Relaxed structures from a DFT study of Y on Hf's site next to interstitial Cu in HfO2 (P21/c)

They can include metastable forms and reference structures, such as a clean host or a free molecule. Learned potentials proposed many of the starting structures, and made any amorphous part.

A periodic cell (CuHf47O96Y, charge +2), relaxed in r2SCAN:
145
Lattice="-4.2421 10.3633 -5.2226 4.2421 10.3633 5.2226 11.0983 -5.1817 -5.2226" pbc="T T T"
Hf 7.679 7.652 -8.932
O 6.151 6.459 -7.889
Cu 8.967 5.218 -7.836
O 6.625 3.95 -7.7
O 6.681 9.097 -7.728
O 8.365 1.717 -7.074
O 8.506 6.798 -7.051
O 3.34 6.94 -6.999
Hf 5.045 2.78 -6.752
Hf 0.015 7.961 -6.797
Hf 5.048 8.017 -6.746
Hf 7.289 0.203 -6.322
Hf 2.197 5.388 -6.318
Hf 7.291 10.586 -6.297
O 8.932 4.472 -6.173
Hf 7.018 5.409 -6.157
O 3.966 9.57 -6.076
O 9.04 -0.848 -6.042
O 3.942 4.343 -6.032
O 9 9.435 -6.039
O -1.143 9.491 -6.023
O 0.631 6.511 -5.355
O 10.84 6.54 -5.357
O 0.669 11.682 -5.372
O 10.914 -3.85 -5.292
O 5.737 1.348 -5.34
O 5.61 6.573 -5.254
O 5.724 11.719 -5.329
O 10.842 11.687 -5.327
O 10.931 1.247 -5.241
O 1.235 8.978 -5.208
O 6.186 3.861 -5.074
O 6.228 9.038 -5.108
O 8.043 0.864 -4.416
O 2.9 5.98 -4.381
O 7.986 6.067 -4.412
O 2.912 11.198 -4.415
O 8.03 11.216 -4.416
Hf -0.167 10.134 -4.277
O -2.121 11.186 -4.264
Hf 9.759 -0.191 -4.139
Hf 4.594 4.947 -4.061
Hf 9.782 5.033 -4.133
Hf 9.741 10.122 -4.14
Hf 4.658 10.157 -4.124
Hf 9.747 15.328 -4.125
Hf 6.882 2.382 -3.708
Hf 11.994 2.371 -3.692
Hf 1.805 7.531 -3.703
Hf 12.004 7.571 -3.704
Hf 6.853 12.737 -3.705
Hf 11.904 12.693 -3.699
Hf 1.808 12.754 -3.697
Hf 6.836 7.589 -3.649
O 8.622 3.471 -3.519
O 3.539 8.591 -3.455
O 8.607 -1.737 -3.434
O 3.463 3.414 -3.397
O 8.58 8.628 -3.414
O -1.706 8.838 -3.436
O -1.644 13.801 -3.416
O 3.51 13.807 -3.433
O 8.585 13.806 -3.435
O 0.268 6.371 -2.753
O 10.333 11.612 -2.752
O 5.314 1.263 -2.738
O 10.407 1.257 -2.699
O 5.287 6.42 -2.681
O 10.411 6.446 -2.739
O 0.192 11.617 -2.748
O 5.284 11.616 -2.714
O 5.312 16.801 -2.746
O 0.782 9.142 -2.621
O 5.815 -1.24 -2.545
O 0.689 3.887 -2.482
O 5.787 3.916 -2.489
O 10.907 3.943 -2.501
O 5.795 9.114 -2.479
O 10.901 9.107 -2.517
O 0.693 14.297 -2.495
O 5.797 14.291 -2.499
O 12.725 1.72 -1.792
O 7.63 1.77 -1.826
O 2.504 6.922 -1.78
O 7.598 6.923 -1.774
O 12.726 6.915 -1.802
O 2.492 12.109 -1.792
O 7.574 12.105 -1.787
O 2.519 17.28 -1.812
O 2.488 1.7 -1.715
Hf -0.892 2.807 -1.52
Hf 4.226 2.795 -1.52
Hf 9.362 2.827 -1.537
Y -0.845 7.885 -1.496
Hf 4.227 7.981 -1.504
Hf 9.325 7.995 -1.518
Hf -0.821 13.217 -1.524
Hf 4.23 13.17 -1.511
Hf 6.499 0.233 -1.164
Hf 1.32 0.154 -1.086
Hf 1.361 5.379 -1.08
Hf 6.44 5.39 -1.078
Hf 11.558 5.4 -1.092
Hf 1.34 10.571 -1.099
Hf 6.424 10.578 -1.067
Hf 1.351 15.791 -1.082
O 3.072 4.313 -0.807
O 8.178 4.33 -0.839
O 13.289 4.331 -0.809
O 3.051 9.506 -0.821
O 8.164 9.524 -0.823
O 3.052 14.689 -0.813
O 4.871 6.51 -0.091
O 9.988 6.515 -0.125
O 4.852 11.698 -0.092
O 0.241 3.841 0.104
O 5.367 3.826 0.117
O 10.484 3.852 0.105
O 5.351 9.026 0.124
O 10.465 9.022 0.095
O 0.234 9.088 0.145
O 0.257 14.229 0.101
O 5.366 14.194 0.12
O 0.242 19.391 0.128
O 7.177 6.024 0.821
O 12.296 6.05 0.817
O 2.115 6.054 0.825
O 2.062 11.236 0.804
O 7.161 11.215 0.841
O 2.11 16.497 0.803
Hf 3.802 4.972 1.094
Hf 8.912 4.969 1.073
Hf 3.776 10.146 1.091
Hf 8.899 10.153 1.077
Hf 3.812 15.323 1.081
Hf 6.011 7.549 1.518
Hf 11.115 7.565 1.504
Hf 5.974 12.716 1.551
O 2.62 8.633 1.807
O 7.74 8.625 1.776
O 2.616 13.834 1.804
O 4.444 6.437 2.518
O 4.423 11.59 2.529
O 4.939 9.099 2.74
Hf 3.342 7.982 3.7

A periodic cell (CuHf47O96Y, charge +1, net moment 1 μB), relaxed in r2SCAN:
145
Lattice="-4.2421 10.3633 -5.2226 4.2421 10.3633 5.2226 11.0983 -5.1817 -5.2226" pbc="T T T"
Hf 7.699 7.619 -8.928
O 6.147 6.454 -7.898
Cu 8.975 5.206 -7.833
O 6.638 3.95 -7.699
O 6.676 9.105 -7.729
O 8.371 1.71 -7.072
O 3.345 6.937 -7.002
O 8.471 6.866 -7.016
Hf 5.063 2.786 -6.755
Hf 0.01 7.96 -6.796
Hf 5.063 8.012 -6.75
Hf 7.293 0.205 -6.324
Hf 2.2 5.389 -6.317
Hf 7.296 10.588 -6.301
Hf 7.073 5.414 -6.158
O 8.939 4.449 -6.081
O -1.134 9.507 -6.071
O 3.96 9.557 -6.071
O 9.042 -0.852 -6.04
O 3.941 4.34 -6.035
O 9.015 9.476 -6.04
O 0.629 6.508 -5.355
O 10.841 6.535 -5.354
O 0.665 11.683 -5.372
O 10.887 -3.85 -5.301
O 5.739 1.344 -5.339
O 5.628 6.57 -5.26
O 5.725 11.715 -5.327
O 10.851 11.694 -5.33
O 10.928 1.249 -5.246
O 1.219 8.977 -5.205
O 6.191 3.859 -5.075
O 6.232 9.04 -5.108
O 8.047 0.862 -4.414
O 2.907 5.99 -4.386
O 7.979 6.061 -4.368
O 2.914 11.197 -4.414
O 8.03 11.221 -4.41
Hf -0.217 10.125 -4.277
O -2.126 11.211 -4.345
Hf 9.77 -0.198 -4.137
Hf 4.607 4.952 -4.074
Hf 9.767 5.008 -4.14
Hf 9.751 10.136 -4.137
Hf 4.656 10.155 -4.128
Hf 9.757 15.328 -4.124
Hf 6.883 2.377 -3.705
Hf 11.996 2.372 -3.693
Hf 1.795 7.535 -3.702
Hf 11.997 7.563 -3.707
Hf 1.792 12.746 -3.697
Hf 6.859 12.739 -3.702
Hf 11.947 12.704 -3.706
Hf 6.839 7.592 -3.65
O 8.616 3.46 -3.477
O 3.536 8.592 -3.454
O -1.668 8.757 -3.491
O 8.605 -1.737 -3.434
O 3.471 3.422 -3.409
O 8.585 8.632 -3.418
O -1.641 13.81 -3.419
O 3.506 13.799 -3.437
O 8.587 13.811 -3.432
O 0.269 6.365 -2.754
O 5.314 1.259 -2.739
O 10.408 1.26 -2.699
O 5.288 6.424 -2.682
O 10.409 6.446 -2.738
O 0.181 11.616 -2.75
O 5.289 11.616 -2.716
O 10.34 11.618 -2.75
O 5.313 16.797 -2.744
O 0.788 9.148 -2.616
O 5.814 -1.244 -2.544
O 0.689 3.885 -2.484
O 5.789 3.918 -2.488
O 10.907 3.938 -2.497
O 5.793 9.118 -2.48
O 10.905 9.109 -2.516
O 0.689 14.289 -2.496
O 5.794 14.291 -2.499
O 2.493 1.714 -1.754
O 12.726 1.729 -1.79
O 7.624 1.76 -1.815
O 2.503 6.922 -1.78
O 7.591 6.938 -1.759
O 12.722 6.913 -1.801
O 2.492 12.102 -1.796
O 7.58 12.11 -1.785
O 2.513 17.279 -1.806
Hf -0.893 2.804 -1.519
Hf 4.227 2.797 -1.524
Hf 9.357 2.823 -1.532
Y -0.852 7.907 -1.503
Hf 4.224 7.983 -1.505
Hf 9.331 7.992 -1.522
Hf -0.858 13.206 -1.521
Hf 4.228 13.166 -1.517
Hf 6.489 0.225 -1.154
Hf 1.332 0.18 -1.082
Hf 1.355 5.378 -1.08
Hf 6.439 5.393 -1.077
Hf 11.556 5.398 -1.093
Hf 1.332 10.57 -1.1
Hf 6.43 10.58 -1.072
Hf 1.343 15.776 -1.086
O 3.073 4.314 -0.811
O 8.176 4.332 -0.833
O 13.284 4.327 -0.809
O 3.054 9.508 -0.821
O 8.172 9.529 -0.83
O 3.054 14.683 -0.822
O 4.871 6.513 -0.092
O 9.984 6.512 -0.123
O 4.857 11.698 -0.097
O 0.248 3.834 0.107
O 5.367 3.828 0.117
O 10.481 3.85 0.109
O 5.355 9.027 0.122
O 10.467 9.018 0.095
O 0.251 14.222 0.103
O 5.367 14.195 0.115
O 0.242 19.397 0.123
O 0.257 9.082 0.151
O 7.17 6.017 0.829
O 12.293 6.045 0.816
O 2.115 6.055 0.823
O 2.067 11.237 0.804
O 7.165 11.211 0.835
O 2.095 16.449 0.803
Hf 3.801 4.967 1.096
Hf 8.907 4.966 1.077
Hf 3.78 10.146 1.091
Hf 8.901 10.148 1.075
Hf 3.808 15.317 1.081
Hf 6.007 7.55 1.521
Hf 11.119 7.561 1.505
Hf 5.982 12.719 1.544
O 2.625 8.633 1.806
O 7.747 8.609 1.761
O 2.617 13.823 1.8
O 4.441 6.433 2.516
O 4.425 11.593 2.524
O 4.942 9.099 2.738
Hf 3.35 7.988 3.703

A periodic cell (CuHf47O96Y), relaxed in r2SCAN:
145
Lattice="-4.2421 10.3633 -5.2226 4.2421 10.3633 5.2226 11.0983 -5.1817 -5.2226" pbc="T T T"
Hf 7.72 7.582 -8.895
Cu 8.515 4.783 -8.154
O 6.118 6.464 -7.905
O 6.686 3.965 -7.731
O 6.659 9.124 -7.73
O 8.36 1.708 -7.086
O 3.344 6.939 -7.002
O 8.42 6.986 -6.959
Hf 5.091 2.804 -6.757
Hf -0.01 7.978 -6.766
Hf 5.071 8.013 -6.748
Hf 2.219 10.585 -6.35
Hf 7.292 0.204 -6.325
Hf 2.199 5.397 -6.314
Hf 7.299 10.592 -6.306
Hf 7.19 5.48 -6.164
O 8.963 4.459 -6.081
O 3.943 9.549 -6.061
O 9.035 9.525 -6.054
O -1.127 9.562 -6.108
O 9.043 -0.854 -6.048
O 3.938 4.341 -6.043
O 0.649 11.691 -5.352
O 10.853 11.676 -5.35
O 10.873 -3.863 -5.309
O 5.736 1.345 -5.34
O 10.919 1.253 -5.256
O 0.621 6.508 -5.349
O 10.845 6.525 -5.343
O 5.652 6.583 -5.259
O 5.726 11.718 -5.327
O 1.184 8.998 -5.175
O 6.21 3.866 -5.097
O 6.233 9.052 -5.107
O 8.049 0.866 -4.422
O 2.914 6.009 -4.392
O -2.141 11.221 -4.38
O 2.92 11.206 -4.41
O 8.03 11.223 -4.404
O 7.996 6.065 -4.331
Hf 9.768 4.987 -4.156
Hf -0.304 10.138 -4.205
Hf 9.776 -0.205 -4.139
Hf 4.628 4.961 -4.102
Hf 9.751 10.13 -4.145
Hf 4.653 10.157 -4.132
Hf 9.764 15.338 -4.139
Hf 11.98 12.633 -3.757
Hf 6.881 2.38 -3.711
Hf 11.993 2.372 -3.698
Hf 1.772 7.544 -3.702
Hf 11.994 7.556 -3.707
O -1.532 8.495 -3.67
Hf 1.777 12.742 -3.696
Hf 6.872 12.744 -3.699
Hf 6.833 7.599 -3.649
O 8.613 3.449 -3.465
O 8.591 -1.729 -3.434
O 3.484 3.429 -3.425
O 3.526 8.598 -3.449
O 8.586 8.631 -3.421
O -1.631 13.804 -3.435
O 3.51 13.792 -3.444
O 8.608 13.814 -3.427
O 0.272 6.345 -2.752
O 10.337 11.606 -2.755
O 5.308 1.259 -2.736
O 10.405 1.265 -2.705
O 5.288 6.427 -2.685
O 10.408 6.44 -2.733
O 0.187 11.632 -2.736
O 5.307 11.617 -2.72
O 5.303 16.799 -2.734
O 0.778 9.159 -2.589
O 5.805 -1.247 -2.53
O 0.692 3.877 -2.484
O 5.796 3.924 -2.498
O 10.905 3.933 -2.496
O 5.791 9.12 -2.482
O 10.91 9.101 -2.515
O 0.688 14.282 -2.509
O 5.801 14.293 -2.501
O 2.492 1.74 -1.77
O 12.719 1.744 -1.789
O 7.613 1.754 -1.81
O 2.493 6.928 -1.775
O 12.72 6.91 -1.793
O 2.503 12.095 -1.798
O 7.597 12.122 -1.774
O 2.491 17.291 -1.776
O 7.584 6.949 -1.748
Hf -0.89 2.796 -1.514
Hf 4.232 2.801 -1.527
Hf 9.347 2.818 -1.532
Y -0.869 7.928 -1.519
Hf 4.216 7.985 -1.509
Hf 9.334 7.987 -1.523
Hf -0.9 13.171 -1.527
Hf 4.234 13.159 -1.528
Hf 1.339 0.198 -1.103
Hf 1.347 5.375 -1.079
Hf 6.438 5.395 -1.078
Hf 11.55 5.395 -1.095
Hf 1.321 10.575 -1.099
Hf 6.442 10.584 -1.075
Hf 1.338 15.736 -1.107
O 3.078 4.323 -0.821
O 8.178 4.34 -0.833
O 13.284 4.327 -0.816
O 3.058 9.514 -0.823
O 8.178 9.53 -0.83
O 3.073 14.679 -0.845
O 4.871 6.516 -0.096
O 9.979 6.512 -0.119
O 4.866 11.697 -0.103
O 0.248 3.819 0.116
O 5.373 3.833 0.108
O 10.483 3.85 0.112
O 5.362 9.026 0.116
O 10.465 9.016 0.101
O 0.242 14.199 0.096
O 5.374 14.194 0.112
O 0.251 19.375 0.103
O 0.273 9.073 0.154
O 2.107 6.048 0.826
O 7.163 6.01 0.841
O 12.284 6.039 0.819
O 2.069 11.231 0.81
O 7.166 11.203 0.838
O 2.048 16.314 0.809
Hf 3.799 4.962 1.092
Hf 8.906 4.965 1.083
Hf 3.783 10.145 1.084
Hf 8.902 10.143 1.083
Hf 3.813 15.298 1.083
Hf 6.005 7.551 1.524
Hf 11.114 7.559 1.516
Hf 5.994 12.725 1.537
O 2.63 8.628 1.797
O 7.749 8.599 1.763
O 2.635 13.789 1.793
O 4.438 6.43 2.505
O 4.432 11.594 2.515
O 4.94 9.1 2.724
Hf 3.354 7.986 3.694
